Simulation summary

rev-vdW-DF2 run on solid Fe(C11H16O2)(CO)3 (C11H16O2 has SMILES CC(C)(C)C(=O)OC1=CC=CCC1), molecular crystal, space group P21/c, 4 formula units per primitive cell finished: mean bond length ⟨d(Fe–C)⟩ = 1.950 angstrom, closest intermolecular O···H contact = 2.38 angstrom, shortest intermolecular H···H distance = 2.12 angstrom, closest intermolecular C···H contact = 2.83 angstrom, closest intermolecular Fe···C contact = 4.31 angstrom